r2SCAN+U run on RbCdPuBr6 (P-31c) finished: Pu spin moment magnitude (with SOC) = 4.65 μ_B, net spin moment μS from a spin-orbit calculation = 4.86 μB per formula unit
r2SCAN+U run on CaNpF6 (Fm-3m) finished: Np spin moment magnitude (with SOC) = 2.46 μ_B, net spin moment μS from a spin-orbit calculation = 2.88 μB per formula unit